We ran ωB97M-V/SMD//B3LYP-D4 on aqueous Si-Ge scission with OH⁻ as the etching species (Si(SiH3)2(OH)-GeH3 cluster for SiGe) (3 additional explicit water molecules, 1 M etchant, associative mechanism) (remark: this method missed its lab check; ωB97M-V's barriers for Ge and SiGe are far above those from measured etch rates) and found that its Gibbs free energy barrier at 25 °C (largest rise from the reactants or any preceding minimum) is 48.5 kJ mol⁻¹, its lg(k/s⁻¹) per bond from Eyring theory at 25 °C and c(etchant) = 1 mol/L is 4.3 and its decimal logarithm of the second-order Eyring rate coefficient per bond in dm³ mol⁻¹ s⁻¹ at 25 °C and infinite dilution is 7.3. We ran LC-ωPBE-D3(BJ)/SMD//B3LYP-D4 on the aqueous oxidation of the Ge-H bond of GeH2(GeH3)-H (a cluster model of germanium) by peracetic acid with HF (concerted oxidation pathway, 3 extra explicit waters, 1 mol L⁻¹ pre-associated etchant) (remark: this method missed its lab check; B3LYP-D4 and ωB97M-V disagree, so the saddle may be misplaced; ωB97M-V's barriers for Ge and SiGe are far above those from measured etch rates) and found that its Gibbs free energy barrier at 25 °C (largest rise from the reactants or any preceding minimum) is 147.9 kJ mol⁻¹ and its common logarithm of the transition-state theory (TST) rate per bond per second with 1 molar pre-associated etchant at 25 °C is -13.1. We ran ωB97M-V/SMD//B3LYP-D4 on the aqueous cleavage of the Si-N bond of Si(NH2)(OH)2-NH2 (a cluster model of silicon nitride) by HF with H3PO4 (3 further explicit waters, etchant at 1 mol/L, its parts already together, associative path) (remark: this method missed its lab check; ωB97M-V's Si-N barriers are far below those from measured etch rates) and found that its Gibbs free energy barrier at 25 °C (largest rise from the reactants or any preceding minimum) is 62.8 kJ mol⁻¹ and its common logarithm of the transition-state theory (TST) rate per bond per second with 1 molar pre-associated etchant at 25 °C is 1.8. We ran r2SCAN-D4/SMD//B3LYP-D4 on the oxidative attack of Br2 on the In–As bond of the In(OH)2(H2O)–AsH2 cluster model of InAs in water (1 M etchant, +3 explicit H2O, multi-step oxidation) (remark: this method missed its lab check; rough, as its top isn't a saddle; the metal has fewer neighbors than in many solids, so may react far more easily than its film; the metal may hold too few waters; ωB97M-V's barriers on metals are below measured ones) and found that its Gibbs free energy barrier at 25 °C (largest rise from the reactants or any preceding minimum) is 1.9 kJ mol⁻¹ and its lg(k/s⁻¹) per bond from Eyring theory at 25 °C and c(etchant) = 1 mol/L is 12.5. We ran r2SCAN-D4/SMD//B3LYP-D4 on the aqueous-phase H3PO4 attack that cleaves the Zr–O bond of the Zr-silicate model cluster ZrF3-OSi(OH)3 (3 additional explicit waters, etchant concentration 1 mol L⁻¹, via initial coordination of the entering ligand to the metal, not the lowest route located) (remark: this method missed its lab check; the metal has fewer neighbors than in many solids, so may react far more easily than its film; the metal may hold too few waters; ωB97M-V's barriers on metals are below measured ones; forms with a further bridge, which can be much lower, were left out) and found that its Gibbs free energy barrier at 25 °C (largest rise from the reactants or any preceding minimum) is 32.7 kJ mol⁻¹. When the wet-etch step in which aqueous F⁻ breaks the Ge-O bond of Ge(OH)F2-OSiH3 (cluster model for SiGe oxide) (3 extra explicit H2O, [etchant] = 1 M, associative alternative to the lowest pathway found) is calculated with LC-ωPBE-D3(BJ)/SMD//B3LYP-D4 (remark: this method missed its lab check), the Gibbs free energy barrier at 25 °C (largest rise from the reactants or any preceding minimum) is 34.9 kJ mol⁻¹. When the Si-Si bond-cleavage reaction of SiH(OH)-SiH2 in the ring SiH(OH)(SiH2)5 with OH⁻ in aqueous medium (a-Si cluster model) (3 additional explicit water molecules, 1 M etchant, associative mechanism) is calculated with r2SCAN-D4/SMD//B3LYP-D4 (remark: this method missed its lab check), the Gibbs free energy barrier at 25 °C (largest rise from the reactants or any preceding minimum) is 57.4 kJ mol⁻¹ and the lg(k/s⁻¹) per bond from Eyring theory at 25 °C and c(etchant) = 1 mol/L is 2.7. When the Ge(OH)3-GeH3 + ClO⁻ reaction (aqueous Ge-Ge oxidation, cluster model of Ge) (oxidation in a single elementary step, 1 molar etchant, 3 more waters included explicitly) is calculated with ωB97M-V/SMD//B3LYP-D4 (remark: this method missed its lab check; only the oxidant's O transfer was searched, and its Cl transfer may be much faster; ωB97M-V's barriers for Ge and SiGe are far above those from measured etch rates), the Gibbs free energy barrier at 25 °C (largest rise from the reactants or any preceding minimum) is 80.3 kJ mol⁻¹, the lg(k/s⁻¹) per bond from Eyring theory at 25 °C and c(etchant) = 1 mol/L is -1.3 and the decimal logarithm of the second-order Eyring rate coefficient per bond in dm³ mol⁻¹ s⁻¹ at 25 °C and infinite dilution is -1.3. When the SiF3-SiF3/OH⁻ etch reaction (silicon cluster model, Si-Si bond breaking, aqueous) (3 extra explicit H2O, [etchant] = 1 M, associative alternative to the lowest pathway found) is calculated with ωB97M-V/SMD//B3LYP-D4 (remark: this method missed its lab check), the Gibbs free energy barrier at 25 °C (largest rise from the reactants or any preceding minimum) is 41.1 kJ mol⁻¹. We ran ωB97M-V/SMD//B3LYP-D4 on the aqueous cleavage of the B-O bond of [BF3-OSiH3]⁻ (a cluster model of borosilicate glass) by OH⁻ (3 further explicit waters, etchant at 1 mol/L, direct path with no adduct) (remark: this method missed its lab check; continuum solvation is poor at so high a charge) and found that its Gibbs free energy barrier at 25 °C (largest rise from the reactants or any preceding minimum) is 190.5 kJ mol⁻¹, its lg(k/s⁻¹) per bond from Eyring theory at 25 °C and c(etchant) = 1 mol/L is -20.6 and its decimal logarithm of the second-order Eyring rate coefficient per bond in dm³ mol⁻¹ s⁻¹ at 25 °C and infinite dilution is -20.6. We ran PBE0-D3(BJ)/SMD//B3LYP-D4 on the aqueous oxidation of the Si-H bond of Si(GeH3)3-H (a cluster model of SiGe) by H2O2 with NH3 (3 further explicit waters, etchant at 1 mol/L, its parts already together, multistep oxidation) (remark: this method missed its lab check) and found that its Gibbs free energy barrier at 25 °C (largest rise from the reactants or any preceding minimum) is 103.9 kJ mol⁻¹ and its common logarithm of the transition-state theory (TST) rate per bond per second with 1 molar pre-associated etchant at 25 °C is -5.4. When aqueous Si-N bond scission in Si(NH2)(OH)2-NHSiH3 (a cluster representing silicon nitride) by HF in the presence of H3O⁺ (associative route in 1 M pre-associated etchant with 3 extra explicit solvent waters) is calculated with r2SCAN-D4/SMD//B3LYP-D4 (remark: this method missed its lab check; probably overstates the barrier, as another protonated group would leave first; rough, as its top isn't a saddle; ωB97M-V's Si-N barriers are far below those from measured etch rates), the Gibbs free energy barrier at 25 °C (largest rise from the reactants or any preceding minimum) is 20.7 kJ mol⁻¹ and the common logarithm of the transition-state theory (TST) rate per bond per second with 1 molar pre-associated etchant at 25 °C is 9.2.